Simulation summary

At the DFT-r2SCAN level, a (231)-oriented surface of HfTi5Cr6Ge6 (space group Amm2) shows a surface formation energy of 1.82 J/m2.
At the r2SCAN+U level, InTiO3 (space group P-1) shows a ΔEf of -2.51 eV per atom.
At the DFT-r2SCAN level, Cr4NiGa3 (space group P-4m2) shows a maximum atomic magnetic moment μ_max of 2.95 μB, a Js of 0.00 T, a magnitude of the spin polarization at the Fermi level of 0.00 % and a min(E_non-FM) − EFM of -420 meV per magnetic atom.
At the DFT-r2SCAN level, Ba2Cu2Se3 (space group P1) shows a calculated band gap of 1.53 eV.
At the DFT-r2SCAN level, TaNbOs6Ir2 (space group C2) shows a modulus of rigidity (G) of 197 GPa and an elastic modulus of 499 GPa.
At the DFT-r2SCAN level, the (100) surface of ScTi3Mn4 (space group Im-3m) shows a surface formation energy of 1.47 J/m2.
At the DFT-r2SCAN level, MnNi2 (space group Immm) shows an energy above the convex hull of competing phases of 105 meV atom⁻¹ and a DOS at the Fermi level of 0.90 per eV per atom.
According to DFT-r2SCAN, Pa2AlC2 (space group I4/mmm) has a mass per unit volume of 10.37 g/cm^3, an energy above the convex hull of competing phases of -10 meV atom⁻¹, a cohesive energy of the solid of 6.82 eV per atom and a DOS at the Fermi level of 0.72 per eV per atom.
According to DFT-r2SCAN, MnFe3B5 (space group Cmcm) has a mass per unit volume of 6.40 g/cm^3, an energy above the convex hull of competing phases of 33 meV atom⁻¹, a cohesive energy of the solid of 5.62 eV per atom and a DOS at the Fermi level of 0.31 per eV per atom.
At the r2SCAN+rVV10 level, ScSn2Bi3 (space group R-3m) shows a net magnetization of 0.00 Bohr magnetons per atom.
At the r2SCAN+rVV10 level, FeSc2RuTe6 (space group Pm) (remark: the magnetic order is undecided) shows a maximum atomic magnetic moment μ_max of 3.33 μB, a Js of 0.01 T, a magnitude of the spin polarization at the Fermi level of 13 % and a min(E_non-FM) − EFM of -14 meV per magnetic atom.
According to DFT-r2SCAN, Hg5Ni3O8 (space group R-3m) has a maximum atomic magnetic moment μ_max of 1.62 μB, a Js of 0.00 T and a min(E_non-FM) − EFM of -29 meV per magnetic atom.
At the the RPA on formation and cohesion (on r2SCAN's orbitals) level, SbC2N2F5 (space group Cmcm) shows a RPA cohesive energy of 4.10 eV per atom and a compound formation energy from RPA total energies of -1.09 eV per atom.
According to DFT-r2SCAN, Ba4CuInBi4 (space group Pmmm) has a calculated band gap of 0.00 eV.
At the DFT-r2SCAN level, FeHgSn2 (space group P-3m1) shows a mass per unit volume of 8.98 g/cm^3, an energy above the convex hull of competing phases of 190 meV atom⁻¹, a cohesive energy of the solid of 2.72 eV per atom and a DOS at the Fermi level of 0.55 per eV per atom.
According to r2SCAN+U, TiVO4 (space group C2221) has a calculated minimum direct band gap of 0.14 eV.
At the DFT-r2SCAN level, NbV2C (space group Cmcm) shows a mass per unit volume of 7.25 g/cm^3, an energy above the convex hull of competing phases of 27 meV atom⁻¹, a cohesive energy of the solid of 6.27 eV per atom and a DOS at the Fermi level of 0.43 per eV per atom.
At the DFT-r2SCAN level, LaRuSiO5 (space group P2_1/c) (spin polarization neglected) shows an average volume per atom of 12.4 A^3/atom.
At the DFT-r2SCAN level, Os2TaAl (space group Fm-3m) shows a modulus of rigidity (G) of 163 GPa and an elastic modulus of 412 GPa.
At the DFT-HSE06 level, KLiO2 (space group C2/m) shows a calculated band gap of 4.46 eV.
At the DFT-r2SCAN level, Sr2Co2ScN3 (space group Cmc21) shows a maximum atomic magnetic moment μ_max of 1.41 μB, a Js of 0.00 T and a min(E_non-FM) − EFM of -349 meV per magnetic atom.
According to DFT-r2SCAN, TiMn2GeC (space group Cmcm) has a ΔEf of -0.33 eV per atom.
At the DFT-r2SCAN level, CaAg2HfO4 (space group Pbcn) shows an average volume per atom of 15.3 A^3/atom.
According to r2SCAN+rVV10, a (20-1)-oriented surface of BiNi2MoO4NF2 (space group Cm) has a surface formation energy of 0.87 J/m2.
According to evGW0 from r2SCAN, Zn2TeSe (space group I-42d) has a smallest direct gap from eigenvalue self-consistent GW0 of 2.71 eV. Measurements on ZnSe0.5Te0.5 (alloy, F-43m) find a band gap of 2.3 eV.
According to DFT-HSE06, brannerite-type MgV2O6 (space group C2/m) has a calculated minimum direct band gap of 4.17 eV.
According to r2SCAN+rVV10, ZrWSe4 (space group P312) has a mass per unit volume of 6.97 g/cm^3, an energy above the convex hull of competing phases of 5 meV atom⁻¹ and a cohesive energy of the solid of 5.28 eV per atom.
According to DFT-r2SCAN, CaMgCoSnS4 (space group P3m1) has a maximum atomic magnetic moment μ_max of 2.34 μB, a Js of 0.00 T, a magnitude of the spin polarization at the Fermi level of 5 % and a min(E_non-FM) − EFM of -126 meV per magnetic atom.
According to r2SCAN+U with independent particles and r2SCAN+U's gap, where absorption reaches 1 per μm, Ni7O8 (space group Fm-3m) (gap: own, wavelength: 589, thickness: 500) (remark: by direct transitions alone, 0.47 eV above the indirect gap) has an absorption onset (α = 1 μm⁻¹) of 1.91 eV.
At the DFT-r2SCAN level, Ag2CuAsO4 (space group P1) shows a calculated band gap of 0.30 eV.
According to DFT-r2SCAN, NiMnO3 (space group R3c) has a modulus of rigidity (G) of 118 GPa and an elastic modulus of 301 GPa.
According to DFT-r2SCAN, Hf2Ni5N (space group P-3) (remark: the magnetic order is undecided) has a maximum atomic magnetic moment μ_max of 0.71 μB, a Js of 0.00 T, a magnitude of the spin polarization at the Fermi level of 0.00 % and a min(E_non-FM) − EFM of -1 meV per magnetic atom.